{"formula": "ZrSiO4", "sg": "No. 141", "case": "Vac_Zr, charge -4, atom: O with 1 Si at 1.59 Å and 1 Zr at 2.06 Å, 2.2 Å from the defect", "xc": "PBEsol ΔSCF on r2SCAN geometries", "remark": "such values missed their lab check", "binding-energy shift of the O 1s photoemission peak from its position in the defect-free material [eV]": -2.16}
{"formula": "a-InGaZnO4 (low density, 5.24 g/cc)", "case": "O atom (bonded to 1 In, 1 Ga and 1 Zn; 2.31 Å from the defect) at an O vacancy (charge +2; the missing O was bonded to 2 Ga and 2 Zn; nearest metals Zn at 1.8 Å, Zn at 2.5 Å, Ga at 2.5 Å, Ga at 2.6 Å and Zn at 3.5 Å)", "xc": "DFT (r2SCAN)", "remark": "not checked against measurements; a learned potential made the glass; includes a lasting rearrangement of the glass; without the cell's charged background, about 0.2 eV higher per unit of positive charge; with the core hole its sign may differ", "O 1s binding energy shift in the initial-state approximation, relative to the O mean in the pristine film [eV]": 0.53, "initial-state oxygen 1s core-electron binding energy minus that of the same atom without the defect [eV]": 0.46}
{"formula": "bixbyite In2O3", "sg": "Ia-3", "case": "Sn on In's site next to interstitial O, charge -1, on the In site with 6 O at 2.13 to 2.23 Å", "xc": "DFT (r2SCAN)", "remark": "such values missed their lab check, which had only other elements", "initial-state In 3d core-level binding energy shift relative to the pristine crystal, averaged over 2 atoms at 2.8 Å from the defect center (lower value of 2 inequivalent site types at that distance) [eV]": -0.57, "initial-state ΔE_B(In 3d) w.r.t. perfect crystal (one atom at r = 2.8 Å from defect center, higher-valued of 2 site types at this r) [eV]": -0.21, "initial-state chemical shift of the indium 3d binding energy for one atom 3.4 Å from the centre of the defect, referenced to the perfect lattice [eV]": -0.30, "initial-state chemical shift of the indium 3d binding energy for one atom 3.5 Å from the centre of the defect, referenced to the perfect lattice [eV]": -0.32}
{"formula": "gaseous YHCl2", "xc": "ωB97X-D3(BJ)", "net dipole moment [D]": 0.45}
{"formula": "an NbOI2-type monolayer of NbOBr2", "case": "in a form with no polar shift, on its own relaxed lattice", "xc": "DFT (r2SCAN)", "remark": "not checked against measurements", "E_tot − E_tot(polar) [meV per 8-atom cell]": 22.90}
{"formula": "amorphous InGaZnO_x (In/Ga/Zn molar ratio 2/1/2)", "case": "O atom (neighbours Zn at 1.97 Å (which has 4 O), In at 2.13 Å (6 O), Zn at 2.13 Å (4 O), In at 2.15 Å (5 O); 2.89 Å from the defect) at an O vacancy (charge +2; the missing O was bonded to 2 Ga and 1 Zn; nearest metals Zn at 2.1 Å, Ga at 2.3 Å, Ga at 2.8 Å, Zn at 3.1 Å and In at 3.1 Å)", "xc": "HSE06 ΔSCF on r2SCAN geometries", "remark": "not checked against measurements; a learned potential made the glass; without the cell's charged background, about 0.2 eV higher per unit of positive charge", "XPS chemical shift ΔE_b of the O 1s level relative to its mean in the defect-free film [eV]": -0.39}
{"formula": "Si(001)-2×1 with adsorbed H on all spectator sites", "case": "band of the Si-Cl stretch of Cl bonded to Si (2 modes per cell) at the reacting site after the step SiH2Cl2(g) → SiH2Cl* + Cl* (at the two atoms of one dimer (bare Si and bare Ge)), simulation cell of 2.4 nm²", "xc": "r2SCAN+rVV10", "remark": "the product may have lower forms", "average length of the stretching bonds [Å]": 2.066, "interatomic force constant along the bond axis, from the Cartesian Hessian [eV/Å²]": 14.3}
{"formula": "HexSH adsorbed on TiN(111), with a full layer of NH in the places of the next N", "case": "intact molecule, surface coverage 0.68 nm^-2", "xc": "rev-vdW-DF2", "remark": "not checked against measurements; an idealized termination", "adsorption energy E_ads (negative = exothermic) [eV]": -0.63}
{"formula": "β-Si3N4(0001) with 6.0 NH2 and 6.0 NH per nm²", "case": "gain peak (mostly the antisymmetric deformation of CH3 bonded to N) in the infrared difference spectrum (after less before, reacting groups only, field normal to the surface, 20 cm-1 line width) of the step N-H* + HfCp(NMe2)3 → N-Hf(C5H5)(NMe2)2* + HNMe2, 1.5 nm² cell", "xc": "r2SCAN+rVV10", "remark": "such values missed their lab check in r2SCAN+rVV10; the product may have lower forms", "band position (harmonic approximation) [cm⁻¹]": 1501}
{"formula": "Cu", "sg": "No. 225", "case": "substitutional Pd on the Cu site at the (111) intrinsic stacking fault", "xc": "DFT (r2SCAN)", "remark": "this method missed its lab check", "change in fault energy per 1% of sites, estimated for a dilute random solid solution [mJ/m²]": 0.3}
{"formula": "gaseous AlCl2(NMe2)", "case": "name: dichloro(dimethylamido)aluminium", "xc": "r2SCAN-D4//ωB97X-D3(BJ)", "remark": "not checked against measurements", "adiabatic IE [eV]": 8.20, "AEA [eV]": 0.83, "first VDE of the corresponding monoanion [eV]": 1.83}
{"formula": "amorphous SiO2 with 4.1 OH per nm²", "case": "band of the antisymmetric Hf-Cl stretch of Cl bonded to Hf (one mode per cell) at the reacting site before the step O-H* + O-HfCl3* → (O)2HfCl2* + HCl (earlier: HfCl4 binds at O-H and loses Cl as HCl), 1.5 nm² cell", "xc": "r2SCAN+rVV10", "remark": "one small patch, and a learned potential made the glass", "average length of the stretching bonds [Å]": 2.389, "interatomic force constant along the bond axis, from the Cartesian Hessian [eV/Å²]": 10.0}
{"formula": "gas-phase electron-impact dissociative ionization e + GaH2(PH3) → GaH2⁺ + PH3 + 2e", "xc": "PBE0-D3(BJ)//ωB97X-D3(BJ)", "remark": "not checked against measurements", "thermodynamic threshold (T = 0 K) [eV]": 7.60}
{"formula": "reaction Ni(iPr-dad)2* → Ni(CH3CH(CH3)NCHCHNC(CH3)CH3)(iPr-dad)* + H* on Ni/Si-terminated NiSi(111) precovered with 13.0 Si per nm²", "case": "1.54 nm² cell, iPr-dad: 1,4-diisopropyl-1,4-diazabutadiene", "xc": "rev-vdW-DF2", "remark": "this method missed its lab check on clean surfaces' barriers; the search may have missed a lower arrangement of the layer; it binds differently on the clean surface; the clean surface's cell may differ in width", "change in apparent activation energy relative to the clean surface, both measured from the gas phase [eV]": 0.69}
{"formula": "one Mg atom on free-standing pristine monolayer 1T-TiS2", "xc": "r2SCAN+rVV10", "remark": "this method missed its lab check", "binding energy at the global-minimum site with respect to the free atom, positive if bound [eV]": 2.85, "penetration transition-state energy vs. free atom [eV]": 0.19, "energy of the Mg atom at its global minimum site, bulk Mg as reference [eV]": -1.04, "energy of the penetration transition state referenced to bulk Mg [eV]": 2.00}
{"formula": "a-HfO2 with an OH site density of 6.7 sites/nm²", "case": "dimethylbis(methylcyclopentadienyl)hafnium adsorbed on a full inhibitor layer of acetic acid (bound by AcOH + OH* → C2H3O2* + H2O; 6.7 per nm²), less one molecule per cell,, supercell area of 1.19 nm²", "xc": "transition-state theory on HSE06-D3(BJ)//r2SCAN+rVV10", "remark": "not checked against measurements; one patch of a glass that a learned potential made; with estimated vibrations", "Arrhenius desorption activation energy of the intact molecule at 250 °C [eV]": 0.72, "log10 of the molecular desorption rate constant in s⁻¹ at 150 °C": 9.8, "log10 of the molecular desorption rate constant in s⁻¹ at 250 °C": 11.5, "log10 of the molecular desorption rate constant in s⁻¹ at 350 °C": 12.6}